amorphous gallium zinc oxide with an atomic Ga:Zn ratio of 2:1, O atom (bonded to 1 Ga and 2 Zn; 2.10 Å from the defect) at an O vacancy with one H 3.6 Å away (charge -1; as H on metal; the missing O was bonded to 2 Ga and 1 Zn; the metals nearest to the vacant site are Ga at 1.5 Å, Ga at 1.6 Å, Zn at 2.1 Å, Ga at 3.2 Å and Ga at 3.2 Å) by HSE06 on r²SCAN geometries (remark: such values missed their lab check; a learned potential made the glass; metals trap two of the electrons; includes a lasting rearrangement of the glass) -> ¹⁷O quadrupole coupling C_Q (eQV_zz/h) 4.43 MHz
4H-silicon carbide, Cl at the C position paired with Al at the Si position, 4H polytype, charge +1, spin 1/2, on the hexagonal site of C and the hexagonal site of Si, about Cs symmetry, nucleus: C with 4 Si at 1.86 to 1.90 Å, 4.37 Å from the atom with the most spin, mean of 2 alike by HSE -> isotropic HFCC for ¹³C 23.5 MHz, b(¹³C) (where A∥ = a + 2b) 1.10 MHz, atomic spin population (Voronoi partitioning) 0.013 electrons, integrated s spin density inside the atomic PAW sphere 0.004 electrons, local p-channel spin population (PAW-sphere projection) 0.005 electrons
SiH2Cl2 adsorbed on Ge(111), with one H on each top Ge atom, coverage 0.80 per nm², intact by r²SCAN+rVV10 (remark: not checked against measurements) -> energy of adsorption, negative when adsorption is favorable -0.23 eV
ruthenium monosilicide in #221, [221] tensile deformation with full transverse and shear relaxation by r²SCAN (remark: past the first instability in r2SCAN) -> transverse strain along [1$\bar{1}$0] at 22.5% tensile strain -5.9 %, transverse strain along [1$\bar{1}$0] at 25% tensile strain -6.4 %, transverse strain along [1$\bar{1}$0] at 27.5% tensile strain -6.8 %, transverse strain along [1$\bar{1}$0] at 30% tensile strain -7.3 %
clean (110) surface of molybdenum, band of the bend of CH bonded to two C and N (the higher in wavenumber of 2 such; 2 modes per cell) at the reacting site after the step SiH3(NiPr2) → SiH3* + NiPr2*, cell area 1.1 nm² by GGA-PBEsol (remark: such values missed their lab check in r2SCAN+rVV10; the product may have lower forms) -> intensity-weighted harmonic frequency ΣI_iω_i/ΣI_i 1275 cm⁻¹
antipolar o-HfO$_2$ (Pbca) with uncompensated V_O on 3.12% of O sites, coherent with the polar phase's (001) plane at +2% biaxial strain, in its own energetically preferred orientation, Hf$_{32}$O$_{62}$ simulation cell by r²SCAN (remark: not checked against measurements) -> ΔE vs. polar Pca21 film -18.2 meV per formula unit
Si2CN4 in Aea2, Ga on C's site by r²SCAN (remark: this charge state isn't settled) -> gallium Bader net charge at a total defect charge of +2 1.77 e, gallium Bader net charge at a total defect charge of +1 1.67 e
BCl3 adsorbed on α-cristobalite SiO2(101) with 4.9 Si-H per nm², coverage 0.61 per nm², intact by rev-vdW-DF2//r²SCAN+rVV10 (remark: not checked against measurements) -> energy of adsorption, negative when adsorption is favorable -0.28 eV
Ni(dmap) adsorbed on Ni/Si-terminated NiSi(111) precovered with 10.4 O per nm², 1.54 nm² cell, dmap: 1-dimethylamino-2-propoxide by optB88-vdW//rev-vdW-DF2 (remark: the same calculation in rev-vdW-DF2 missed its lab check on clean surfaces; the surface itself rearranges; the layer rearranges into a lower form than its reference; the layer has a lower arrangement that the search missed; may include a further rebuilding of the surface) -> ΔE$_f$ (vs. Ni(s), CH$_4$(g), H$_2$O(g), NH$_3$(g), H$_2$(g)) 1.37 eV
wurtzite aluminum nitride, Pd at the Al position, μ$_{tot}$(q = -1) = 2 μB, μ$_{tot}$(q = -2) = 1 μB by HSE (remark: such values missed their lab check) -> relaxation energy in charge state -1, from the equilibrium geometry of charge state -2 0.65 eV, dimensionless Huang–Rhys coupling constant S for the defect relaxing in charge state -1 from its charge -2 geometry 12, ħΩ (charge -1, -1/-2 configuration coordinate) 45 meV, relaxation energy in charge state -2, from the equilibrium geometry of charge state -1 0.63 eV, dimensionless Huang–Rhys coupling constant S for the defect relaxing in charge state -2 from its charge -1 geometry 12, ħΩ (charge -2, -1/-2 configuration coordinate) 41 meV
H-decorated N vacancy close to the interface of Si$_3$N$_4$ on Si(001), 3.7 Å into the a-Si$_3$N$_4$ from interface 1 by HSE (remark: one site in one model; the passivant doesn't stay bonded at the defect; its depth differs with its charge; not checked against measurements) -> binding energy of H relative to a free H atom (positive if bound), charge state +1 before and after binding 2.13 eV
Ru(0001), with a quarter layer of O in hcp hollows (2×2), surface Ru atom (bonded to 9 Ru, and to N of the adsorbate; 1.2 Å below the adsorbate-free surface's top heavy atom) beside intact adsorbed MeNH2, coverage 0.99 per nm² by r²SCAN ΔSCF on r²SCAN+rVV10 geometries (remark: its lab check passed, but had no case like this) -> Ru 3d5/2 BE (vs. E$_F$, one-point calibration to experiment) 279.72 eV, Ru 3d5/2 chemical shift referenced to the substrate's own Ru 3d5/2 line -0.28 eV, initial-state contribution to the substrate-referenced ruthenium 3d5/2 binding-energy shift -0.26 eV, Ru 3d5/2 final-state shift vs. the substrate line -0.02 eV
pristine m-HfO$_2$($\bar{1}$11) surface, band of the Si-O stretch of O bonded to two Hf and Si (one mode per cell) at the reacting site after the step SiCl4 → SiCl3* + Cl*, cell area 1.3 nm² by r²SCAN+rVV10 (remark: not checked against measurements; the product may have lower forms) -> integrated IR absorption intensity per cell, polarised along the surface normal 150 km/mol
wurtzite AlN co-doped with Zn (8.33% of cation sites) and Zr (8.33% of cation sites), (0001) epitaxial film, +1% biaxial strain, alloy modeled by one Al$_{40}$Zn$_4$Zr$_4$N$_{48}$ SQS, polarization reversal of 48 formula units along the lowest path found without constraints by r²SCAN+rVV10 (remark: not checked against measurements) -> energy barrier for polarization reversal 80.6 meV per formula unit
2H-tungsten disulfide, Nb at the W position paired with Cl at the S position, 2H polytype, experimental lattice constants, charge state 0 by r²SCAN (remark: such values missed their lab check, which had only other elements) -> S 2p ΔBE (initial state, defective minus perfect crystal, 2-atom average at 4.0 Å from the defect center) 0.07 eV, W 4f ΔBE (initial state, defective minus perfect crystal, 2-atom average at 4.1 Å from the defect center) -0.12 eV
hexagonal wurtzite ZnO(0001) surface hydroxylated with 5.6 bridge-bonded OH per nm², reaction OH* + H2S → SH* + H2O (surface group's replacement), 1.08 nm² surface cell by r²SCAN+rVV10 (remark: not checked against measurements; the polar slab has an unscreened field; the product isn't quite the equation's) -> reaction energy excluding product desorption (separated reactants to adsorbed products) -1.78 eV
hydroxylated m-ZrO$_2$ ($\bar{1}$11) facet with 4.5 bridging OH groups per nm², ordered monolayer of the silanetriol C6H8O3Si (O-H* + R-Si(OH)3 → O-Si(OH)2R* + H2O, R = phenyl), 4.51 molecules per square nanometre, with 2 in the computational cell by optB88-vdW on rev-vdW-DF2 geometries (remark: this kind of calculation missed its lab check; such changes were mostly too negative; the silanes aren't cross-linked; includes a rearrangement of the surface) -> work function shift relative to the uncoated surface, from the vacuum potential step in the absence of band bending -0.37 eV
amorphous gallium zinc oxide with an atomic Ga:Zn ratio of 5:1, O atom (bonded to 3 Ga at 1.80 to 2.25 Å), quenched, defect-free, sample ID 6 by HSE06 on r²SCAN geometries (remark: such values missed their lab check; a learned potential made the glass) -> ¹⁷O quadrupole coupling C_Q (eQV_zz/h) 5.17 MHz
clean (0001) surface of cobalt, C atom (in C2H5Zn; bonded to 2 H, C and Zn) of the adsorbed product of the step ZnEt2 → ZnEt* + Et*, coverage = 1.19/nm2 by r²SCAN ΔSCF on r²SCAN+rVV10 geometries (remark: its lab check passed, but had no case like this; the product may have lower forms; the hole is probably overscreened in this small cell) -> C 1s BE (vs. E$_F$, one-point calibration to experiment) 283.26 eV
aqueous [Y(C2H4O7P2)(H2O)4]⁻, capped trigonal prismatic, singlet, ligand bound by 3 phosphoryl O, protonated at alcohol O; ligand, in any protonation state: 1-hydroxyethane-1,1-diphosphonate by B3LYP-D4/C-PCM with no outer waters -> highest harmonic frequency 3836 cm⁻¹
wurtzite GaN with Zn on 8.33% of the cation sites and Sn on 8.33% of the cation sites, stress-free, one quasi-random Ga40Zn4Sn4N48 cell, uniform polarization reversal through the layered hexagonal structure by r²SCAN (remark: not checked against measurements) -> energy barrier for polarization reversal 428.1 meV per formula unit, reaction energy of polarization switching, E$_{final}$ − E$_{initial}$, without dopant rearrangement 1.3 meV per formula unit, P$_s$ = ΔP/2 along the c axis 130.0 μC cm⁻²
rutile tin dioxide, In at the Sn position paired with In at the Sn position, q = 0, S = 1, approx. Cs point group by r²SCAN on HSE06 geometries -> sum of In atomic spin populations -0.01 electrons, sum of O atomic spin populations 2.05 electrons, sum of Sn atomic spin populations -0.04 electrons
purple plague in #225, unsupported Ø 0.57 nm nanowire with [110] axial orientation, made, 6 atoms per unit cell, composition Al$_4$Au$_2$ by RPBE on rescaled r²SCAN geometries (remark: this method missed its lab check on elements' work functions; partly reconstructed from the ideal cut; counted from a Fermi level inside its gap; run without spin, though it may be magnetic) -> workfunction ϕ 4.28 eV
wurtzite GaN in P63mc, Li on Ga's site next to Sc on Ga's site, charge -2, Cs symmetry, local vibrational mode: the highest of 9, mostly of atoms other than the defect's Li by r²SCAN (remark: may lie within the host's longitudinal optical band) -> mode kinetic energy fraction on N at 2.03 Å from the defect's Li 0.24, mode kinetic energy fraction on N at 2.01 Å from the defect Li atom (higher value of 2 such neighbors) 0.22, mode kinetic energy fraction on N at 2.01 Å from the defect Li atom (lower value of 2 such neighbors) 0.18, kinetic energy fraction of the mode localized on a Sc atom near the defect 0.03
oxygen vacancy near the interface between amorphous Al$_2$O$_3$ and ZnO(11$\bar{2}$0), 2.3 Å into the ZnO from interface 1, total charge +2, reaction: H in the O vacancy + H on a nearby anion → the vacancy + H2 by r²SCAN + harmonic transition-state theory (remark: one path at one site in one model; the H2 is bound to the site; only H's modes are counted, with one too many at the saddle; no tunnelling; not checked against measurements) -> KIE (k$_H$/k$_D$) of the forward reaction at 125 °C 1.7, KIE (k$_H$/k$_D$) of the forward reaction at 400 °C 1.3
tin disulfide in #164, 1T, tension along [10$\bar{1}$0], other stresses relaxed by rev-vdW-DF2 (remark: not checked against measurements; in r2SCAN+rVV10 an instability sets in before the peak) -> engineering strain corresponding to the ideal tensile strength 17.5 %
In-Ga-Zn oxide (amorphous, 1:3:6 metal atomic ratio), Ga atom (bonded to 5 O; 3.73 Å from the defect) at an O vacancy with one H 4.0 Å away (charge -1; as H on metal; the missing O was bonded to 2 Ga and 2 Zn; the metals nearest to the vacant site are Ga at 1.3 Å, Zn at 1.8 Å, Zn at 2.0 Å, Zn at 3.1 Å and Ga at 3.6 Å) by r²SCAN (remark: not checked against measurements; a learned potential made the glass; metals trap two of the electrons, and in HSE06 such forms are almost never as stable as charge +1; includes a lasting rearrangement of the glass; without the cell's charged background, about 0.2 eV higher per unit of positive charge; with the core hole its sign may differ) -> Ga 1s XPS binding energy shift (initial-state approximation) referenced to the mean of all Ga sites in the defect-free film 0.25 eV, ΔE$_B$(Ga 1s, initial state) with respect to the same site in the defect-free cell -0.01 eV
rhodium in #225, C adatom on the (111) surface, non-reconstructed (332) vicinal, 12.3 Å terraces between close-packed type-B steps with triangular microfacets, C binding to 2 Rh on the step edge and 1 at the step bottom, C–C spacing 8.0 Å along the step by GGA-PBEsol (remark: not checked against measurements; on a coarse k-mesh; may be a saddle) -> energy above the most favorable binding site at the step 0.86 eV
clean β-Mo$_2$N (001) surface, ordered monolayer of the amine C4H11N (R-NH2 → RNH2*, R = butyl), 3.69 molecules per square nanometre, with 2 in the computational cell by r²SCAN+rVV10 on rev-vdW-DF2 geometries (remark: this kind of calculation missed its lab check; r2SCAN+rVV10's magnetism here may be an artefact; such changes were mostly too negative) -> change in work function after coating (Δφ) -2.06 eV
reaction AlH3(N(CH3)3)* → AlH3* + N(CH3)3* on Al-terminated Al3Ti(110) precovered with 7.1 CH3 per nm², surface cell area 1.4 nm² by RPBE//rev-vdW-DF2 (remark: the layer has a lower arrangement that the search missed; the search may have missed a lower arrangement of the layer; the layer is metastable; the top lies below the separated reactants or products) -> transition-state level on the energy profile, with the gas-phase reactant as zero 0.72 eV, E$_{TS}$(covered) − E$_{TS}$(clean), both relative to the gas phase 0.89 eV
amorphous Ga-Zn oxide (Ga:Zn = 1:5), Zn atom (bonded to 4 O; 3.61 Å from the defect) at an O vacancy (charge 0; the missing O was bonded to 1 Ga and 2 Zn; nearest metals Ga at 1.5 Å, Zn at 1.5 Å, Zn at 2.2 Å, Zn at 3.2 Å and Zn at 3.6 Å) by r²SCAN (remark: not checked against measurements; a learned potential made the glass; with the core hole its sign may differ) -> Zn 1s XPS binding energy shift (initial-state approximation) referenced to the mean of all Zn sites in the defect-free film 0.07 eV, ΔE$_B$(Zn 1s, initial state) with respect to the same site in the defect-free cell 0.09 eV
TS2 for cleavage of the Si–N bond of Si(OH)$_3$–NHSiH$_3$ (silicon nitride cluster model) by aqueous H$_3$PO$_4$, no further explicit waters, etchant at 1 mol/L, associative path; at this point: Si-N breaks by B3LYP-D4/C-PCM -> Si–N_LG distance (LG: leaving group) 2.792 Å, imag. freq. (abs. value) 94 cm⁻¹